Computed values

r2SCAN+rVV10 run on vacuum-separated ZrO₂ (100) slab containing 8 cation planes and constructed from the tetragonal structure (space group P42/nmc), indexed on a 3.6 × 3.6 × 5.2 Å cell, with 4 H2O taken up on each face per 37 Å² cell (remark: not checked against measurements) finished: cation interlayer distance d_1,2, counted from the surface and averaged over the two sides of the slab = 1.619 Å, cation interlayer distance d_2,3, counted from the surface and averaged over the two sides of the slab = 1.916 Å, cation interlayer distance d_3,4, counted from the surface and averaged over the two sides of the slab = 1.716 Å, cation interlayer distance d_4,5, counted from the surface and averaged over the two sides of the slab = 1.876 Å
r2SCAN+rVV10 run on substrate-free Hf₀.₅Zr₀.₅O₂ film with a thickness of 8 cation layers, cut parallel to the (011) plane of the polar Pca21 crystal, polar axis c, Hf and Zr in alternate planes, with 1 × (OH⁻ added on the positive face and H⁺ added on the negative face) per 37 Å² cell (remark: not checked against measurements) finished: interlayer spacing between cation layers 1 and 2 (numbered from the positively polarized surface) = 1.387 Å, interlayer spacing between cation layers 2 and 3 (numbered from the positively polarized surface) = 1.979 Å, interlayer spacing between cation layers 3 and 4 (numbered from the positively polarized surface) = 1.722 Å, interlayer spacing between cation layers 4 and 5 (numbered from the positively polarized surface) = 1.841 Å, interlayer spacing between cation layers 5 and 6 (numbered from the positively polarized surface) = 1.736 Å, interlayer spacing between cation layers 6 and 7 (numbered from the positively polarized surface) = 1.877 Å
r2SCAN+rVV10 run on unsupported 5-cation-layer HfO₂ (111) slab cleaved from the cubic Fm-3m phase, with 2 H2O taken up on each face per 44 Å² cell (remark: not checked against measurements; the film left that phase as it relaxed, and what it became depends on the search) finished: cation interlayer distance d_1,2, counted from the surface and averaged over the two sides of the slab = 3.125 Å, cation interlayer distance d_2,3, counted from the surface and averaged over the two sides of the slab = 3.058 Å
r2SCAN+rVV10 run on freestanding (0001)-oriented film of wurtzite AlN (P63mc, 2 cation layers thick), 2×2 cell, with 1 × (N³⁻ added on the positive face and N³⁻ taken off on the negative face) per 33 Å² cell, faces named by its polarization as cut (remark: not checked against measurements; the film left that phase as it relaxed, and what it became depends on the search; the phase may yet survive in DFT) finished: interlayer spacing between cation layers 1 and 2 (numbered from the positively polarized surface) = 2.410 Å
r2SCAN+rVV10 run on unsupported MgO(110) film (NaCl structure, Fm-3m, 10 cation layers), 2×2 cell, with 1 NH3 taken up on each face per 50 Å² cell (remark: not checked against measurements) finished: cation interlayer distance d_1,2, counted from the surface and averaged over the two sides of the slab = 1.355 Å, cation interlayer distance d_2,3, counted from the surface and averaged over the two sides of the slab = 1.541 Å, cation interlayer distance d_3,4, counted from the surface and averaged over the two sides of the slab = 1.458 Å, cation interlayer distance d_4,5, counted from the surface and averaged over the two sides of the slab = 1.491 Å, cation interlayer distance d_5,6, counted from the surface and averaged over the two sides of the slab = 1.473 Å
r2SCAN+rVV10 run on unsupported GaN(110) film (NaCl structure, Fm-3m, 7 cation layers), bare (remark: not checked against measurements; it may have no barrier to the lower form; only metastable) finished: cation interlayer distance d_1,2, counted from the surface and averaged over the two sides of the slab = 1.308 Å, cation interlayer distance d_2,3, counted from the surface and averaged over the two sides of the slab = 1.617 Å, cation interlayer distance d_3,4, counted from the surface and averaged over the two sides of the slab = 1.463 Å
r2SCAN+rVV10 run on freestanding anatase-phase (I41/amd) TiO₂ nanosheet with (101) faces and 4 cation layers, 2×1 cell, with 2 HCl taken up on each face per 39 Å² cell (remark: not checked against measurements) finished: cation interlayer distance d_1,2, counted from the surface and averaged over the two sides of the slab = 3.525 Å, cation interlayer distance d_2,3, counted from the surface and averaged over the two sides of the slab = 3.529 Å
r2SCAN+rVV10 run on freestanding (112̄0)-oriented film of wurtzite ZnO (P63mc, 5 cation layers thick), bare (remark: not checked against measurements) finished: cation interlayer distance d_1,2, counted from the surface and averaged over the two sides of the slab = 1.354 Å, cation interlayer distance d_2,3, counted from the surface and averaged over the two sides of the slab = 1.656 Å
r2SCAN+rVV10 run on isolated Al₂O₃(001) slab of 6 cation layers built from the θ phase (C2/m), indexed on a 11.8 × 2.9 × 5.6 Å cell, 2×1 cell, with 1 NH3 taken up on each face per 34 Å² cell (remark: not checked against measurements) finished: cation interlayer distance d_1,2, counted from the surface and averaged over the two sides of the slab = 2.618 Å, cation interlayer distance d_2,3, counted from the surface and averaged over the two sides of the slab = 2.839 Å, cation interlayer distance d_3,4, counted from the surface and averaged over the two sides of the slab = 2.605 Å
r2SCAN+rVV10 run on free-standing α-PbO₂-type (Pbcn) SnO₂(100) slab with 4 cation layers, indexed on a 4.7 × 5.7 × 5.2 Å cell, bare (remark: not checked against measurements) finished: cation interlayer distance d_1,2, counted from the surface and averaged over the two sides of the slab = 2.342 Å, cation interlayer distance d_2,3, counted from the surface and averaged over the two sides of the slab = 2.349 Å
r2SCAN+rVV10 run on a free-standing (010) film of 10 cation layers cut from β (C2/m) Ga2O3, indexed on a 12.2 × 3.0 × 5.8 Å cell, with 7 HF taken up on each face per 69 Å² cell (remark: not checked against measurements) finished: cation interlayer distance d_1,2, counted from the surface and averaged over the two sides of the slab = 1.654 Å, cation interlayer distance d_2,3, counted from the surface and averaged over the two sides of the slab = 1.454 Å, cation interlayer distance d_3,4, counted from the surface and averaged over the two sides of the slab = 1.565 Å, cation interlayer distance d_4,5, counted from the surface and averaged over the two sides of the slab = 1.488 Å, cation interlayer distance d_5,6, counted from the surface and averaged over the two sides of the slab = 1.547 Å